Within PBEsol, a selenium atom occupying a chlorine lattice site in PrTeCl [P4/nmm] (12.5% Se doping) is found to have a lattice constant a of 4.409 Å, a lattice constant c of 8.090 Å, a mean distance from the doped site to its 8 nearest neighbours of 3.030 Å and a change in volume per atom of 0.059 %.
Within r2SCAN, Zr3GaO [Cmcm] is found to have a lattice constant a of 3.481 Å, a lattice constant b of 11.18 Å, a lattice constant c of 8.709 Å, a density of 7.042 g/cm³, a mean distance to the nearest neighbour of 2.388 Å and a mean distance from Zr to its 2 nearest neighbours of 2.302 Å.
An aluminum atom occupying a germanium lattice site in ZrYGe [I4/mmm] (substitution level 1/10) was studied in r2SCAN, where its lattice constant a equals 4.162 Å, its lattice constant c equals 16.01 Å, its mean distance from the doped site to its 9 nearest neighbours equals 3.035 Å and its change in volume per atom equals 0.699 %.
W4Ta3 [I4/mmm] was studied in r2SCAN, where its lattice constant a equals 3.205 Å and its lattice constant c equals 22.74 Å.
Within r2SCAN, a platinum atom occupying a nickel lattice site (4-fold site) in Ni5AuTe8 [I-4m2] (substitution level 1/10) is found to have a lattice constant a of 7.708 Å, a lattice constant c of 10.90 Å, a mean distance from the doped site to its 4 nearest neighbours of 2.614 Å and a change in volume per atom of 1.206 %.
A zinc atom occupying a nickel lattice site (12-fold site) in Ni7As2Te [I4/mmm] (7.14% Zn doping) was studied in r2SCAN, where its lattice constant a equals 3.901 Å, its lattice constant c equals 17.50 Å, its mean distance from the doped site to its 12 nearest neighbours equals 2.658 Å and its change in volume per atom equals 2.022 %.
Within r2SCAN, a scandium atom occupying a copper lattice site in Cu3AsS4 [P-43m] (substitution level 1/12) is found to have a lattice constant a of 5.322 Å, a mean distance from the doped site to its 4 nearest neighbours of 2.446 Å and a change in volume per atom of 3.736 %.
Al4GaInP6 [P3m1] was studied in r2SCAN, where its lattice constant a equals 3.918 Å and its lattice constant c equals 19.24 Å.
A bromine atom occupying a selenium lattice site in Sc5PSe4 [I4/m] (substitution level 1/12) was studied in r2SCAN, where its lattice constant a equals 8.656 Å, its lattice constant c equals 5.419 Å, its mean distance from the doped site to its 6 nearest neighbours equals 2.914 Å and its change in volume per atom equals 0.696 %.
Within r2SCAN, YCr4Cu3O12 [Im-3] (remark: doubtful) is found to have a lattice constant a of 7.244 Å.
Ge substituting for Sn in SnSb4Se7 [P-3m1] (1 in 4) was studied in r²SCAN+rVV10, where its lattice constant a equals 4.052 Å, its lattice constant c equals 22.73 Å, its mean distance from the doped site to its 6 nearest neighbours equals 2.885 Å and its change in volume per atom equals -0.308 %.
Within r2SCAN, a cadmium atom occupying a palladium lattice site in AgPd6Pt [Fm-3m] (substitution level 1/24) is found to have a lattice constant a of 7.882 Å, a mean distance from the doped site to its 12 nearest neighbours of 2.800 Å and a change in volume per atom of 0.748 %.
ordered Hf0.5Zr1.5N [Amm2] was studied in r2SCAN, where its lattice constant a equals 3.290 Å, its lattice constant b equals 7.661 Å, its lattice constant c equals 7.591 Å, its density equals 8.335 g/cm³, its mean distance to the nearest neighbour equals 2.249 Å and its shortest distance between two atoms equals 2.231 Å.
Within r2SCAN, a molybdenum atom occupying a hafnium lattice site in TaHf3Sc4N8 [R-3m] (substitution level 1/6) is found to have a lattice constant a of 6.320 Å, a lattice constant c of 15.53 Å, a mean distance from the doped site to its 6 nearest neighbours of 2.270 Å and a change in volume per atom of -0.942 %.
Within r2SCAN, a nitrogen atom occupying an oxygen lattice site (next to 2 Te) in Rb2TeO4 [I4/mmm] (substitution level 1/20) is found to have a lattice constant a of 4.020 Å, a lattice constant c of 14.08 Å, a mean distance from the doped site to its 2 nearest neighbours of 2.037 Å and a change in volume per atom of 0.654 %.
Within r2SCAN, a manganese atom occupying a chromium lattice site in a sheet of CrI3 (substitution level 1/8) is found to have a lattice constant a of 6.989 Å, a height between the outermost atoms of 3.189 Å, a mean distance from the doped site to its 6 nearest neighbours of 2.799 Å and a change in area per atom of 0.396 %.
Br substituting for Te (4-fold site) in Tl2Te3 [C2/m] (1 in 18) was studied in PBEsol, where its lattice constant a equals 10.12 Å, its lattice constant b equals 8.329 Å, its lattice constant c equals 4.258 Å, its mean distance from the doped site to its 4 nearest neighbours equals 3.244 Å and its change in volume per atom equals 0.170 %.
zinc-blende BePo [F-43m] was studied in HSE06, where its lattice constant a equals 5.839 Å, its density equals 7.275 g/cm³, its mean distance to the nearest neighbour equals 2.528 Å and its mean distance from Be to its 4 nearest neighbours equals 2.528 Å. In experiments on it, a = 5.838 Å (zincblende, 298 K) and the density is 7.3 g/cm³ (sphalerite).
In3Ga2P4As [I-4m2] was studied in r2SCAN, where its lattice constant a equals 4.062 Å and its lattice constant c equals 29.03 Å.
Within PBEsol, PtSeTe [P2_1/m] is found to have a lattice constant a of 5.013 Å, a lattice constant b of 3.915 Å, a lattice constant c of 6.755 Å, a density of 10.06 g/cm³, a mean distance to the nearest neighbour of 2.578 Å and a β of the conventional cell of 90.69 °.
Within r2SCAN, a germanium atom occupying a gallium lattice site (4-fold site) in Ga3ZnAg4Ca2 [C222] (substitution level 1/9) is found to have a lattice constant a of 6.111 Å, a lattice constant b of 6.107 Å, a lattice constant c of 10.97 Å, a mean distance from the doped site to its 4 nearest neighbours of 2.623 Å and a change in volume per atom of 0.151 %.
H substituting for O in Ba2ZrRuO6 [I4/mmm] (1 in 18) was studied in r2SCAN, where its lattice constant a equals 5.803 Å, its lattice constant c equals 8.201 Å, its mean distance from the doped site to its 2 nearest neighbours equals 2.073 Å and its change in volume per atom equals 0.345 %.
ScAlN2 [P2/m] was studied in r2SCAN, where its lattice constant a equals 5.262 Å, its lattice constant b equals 3.034 Å and its lattice constant c equals 7.436 Å.
Within r²SCAN+rVV10, NbW3S3Se5 [P3m1] is found to have a lattice constant a of 3.294 Å and a lattice constant c of 25.52 Å.
Within r2SCAN, a bismuth atom occupying a silicon lattice site (next to 6 Ni, 1 Ru and 6 Si) in Ni3RuSi4 [R3] (substitution level 1/16) is found to have a lattice constant a of 6.409 Å, a lattice constant c of 8.093 Å, a mean distance from the doped site to its 13 nearest neighbours of 2.778 Å and a change in volume per atom of 4.112 %.
Within r2SCAN, a sulfur atom occupying a carbon lattice site (site 6 of 7) in 21R-SiC (4.76% S doping) is found to have a lattice constant a of 3.103 Å, a lattice constant c of 53.32 Å, a mean distance from the doped site to its 4 nearest neighbours of 2.229 Å and a change in volume per atom of 2.347 %.
A gold atom occupying a nickel lattice site (site 1 of 3) in Ni3Pu [R-3m] (11.1% Au doping) was studied in PBEsol, where its lattice constant a equals 4.946 Å, its lattice constant c equals 24.19 Å, its mean distance from the doped site to its 7 nearest neighbours equals 2.531 Å and its change in volume per atom equals 5.540 %.
A hafnium atom occupying a molybdenum lattice site (8-fold site) in Cr7Mo6 [R-3m] (substitution level 1/24) was studied in r2SCAN, where its lattice constant a equals 4.813 Å, its lattice constant c equals 26.38 Å, its mean distance from the doped site to its 8 nearest neighbours equals 2.748 Å and its change in volume per atom equals 0.722 %.
A silver substitutional in hexagonal diamond Si (substitution level 1/48) was studied in r2SCAN, where its lattice constant a equals 3.828 Å, its lattice constant c equals 6.377 Å, its mean distance from the doped site to its 4 nearest neighbours equals 2.442 Å and its change in volume per atom equals 0.367 %.
Fe substituting for Mn in Na2MnSnO4 [P2/m] (1 in 4) was studied in PBEsol, where its lattice constant a equals 5.530 Å, its lattice constant b equals 3.166 Å, its lattice constant c equals 5.717 Å, its mean distance from the doped site to its 6 nearest neighbours equals 2.148 Å and its change in volume per atom equals -0.485 %.
Ga3Al3P2As4 [Pm] was studied in r2SCAN, where its lattice constant a equals 5.595 Å, its lattice constant b equals 3.963 Å, its lattice constant c equals 11.89 Å and its β of the conventional cell equals 90.02 °.
An iron atom occupying a cobalt lattice site (4-fold site) in Co12Hf2Si7 [P-6] (substitution level 1/24) was studied in r2SCAN, where its lattice constant a equals 8.928 Å, its lattice constant c equals 3.590 Å, its mean distance from the doped site to its 4 nearest neighbours equals 2.346 Å and its change in volume per atom equals 1.487 %.